Calculated properties

Within r2SCAN, PbF2 (lead fluoride) (No. 92) is found to have a mean electron effective mass of 0.69 m_e.

Sn2ZrHfPb4O12 (No. 38) ((100)-plane biaxial strain: +0.5%) was studied in PBEsol, where its mean electron effective mass equals 0.34 m_e.

Ge3Si3N8 (Pm) (-0.5% uniaxial strain along [001]) was studied in PBEsol+D3(BJ), where its mean electron effective mass equals 0.37 m_e.

Within PBE, ScAlO3 (Cm) (-1.2% uniaxial strain along [001]) is found to have a mean electron effective mass of 0.82 m_e.

HfZrBa2O6 (No. 123) was studied in PBE, where its mean electron effective mass equals 0.51 m_e.

ZrLi2TeO6 (No. 146) was studied in PBE+rVV10L, where its mean electron effective mass equals 0.80 m_e.

Within mBJ, LuLaMgO4 (No. 107) is found to have a mean electron effective mass of 1.72 m_e.

Zn2HgCd3Se6 (No. 8) (in the Cd3HgZn2S6 lattice) was studied in r2SCAN, where its mean electron effective mass equals 0.11 m_e.

Within PBE, Hf4SO7 (P1) (+1% uniaxial strain along [010]) (remark: doubtful) is found to have a mean electron effective mass of 1.61 m_e.

cubic barium titanate (No. 221) was studied in PBEsol, where its mean electron effective mass equals 0.57 m_e. Experimentally, BaTiO3 (P4mm) has an electron mass of 6.5 m_e.

Within r2SCAN, a two-dimensional crystal of Al2SeS (ε_biax = -1% in plane) (remark: doubtful) is found to have a mean electron effective mass of 0.55 m_e.

Within SCAN, LuYO3 (No. 155) ((11-20)-plane biaxial strain: +2%) is found to have a mean electron effective mass of 0.42 m_e.

Within PBE, Ga5InP3As3 (No. 156) (at 4.5 gigapascals) (remark: doubtful) is found to have a mean electron effective mass of 0.10 m_e.

Within r2SCAN, In4PAs3 (Cm) is found to have a mean electron effective mass of 0.03 m_e.

Within PBE+D4, Al4PAs2Sb (No. 25) is found to have a mean electron effective mass of 0.27 m_e.

Within PBEsol+D3(BJ), AlIn3N4 (No. 6) ((001)-plane biaxial strain: -3%) is found to have a mean electron effective mass of 0.09 m_e.

Within PBE, Sc5AlN6 (C2/m) (+1% uniaxial strain along [100]) (remark: doubtful: the gap is so narrow that the bands may be inverted) is found to have a mean electron effective mass of 0.26 m_e.

TiCa2GeN4 (No. 82) ((001)-plane biaxial strain: -3%) was studied in PBE, where its mean electron effective mass equals 0.86 m_e.

Within PBE, AlGa2Sc3N6 (No. 8) is found to have a mean electron effective mass of 0.31 m_e.

WMo3S8 (No. 25) ((010)-plane biaxial strain: +1.6%) was studied in rev-vdW-DF2 (remark: doubtful), where its mean electron effective mass equals 0.64 m_e.

Within r2SCAN, ZnSnN2 (zinc tin nitride) (No. 166) (remark: doubtful) is found to have a mean electron effective mass of 0.14 m_e.

Within PBE, AgKCsSbCl6 (No. 129) is found to have a mean electron effective mass of 0.35 m_e.

Within GLLB-SC, BaPbO3 (barium metaplumbate) (No. 74) (-1.5% strain applied along the [100] axis) (remark: doubtful: the differences between the cells may be largely numerical noise or rounding) is found to have a mean electron effective mass of 0.40 m_e.

Within PBEsol, AlInN2 (No. 156) is found to have a mean electron effective mass of 0.12 m_e.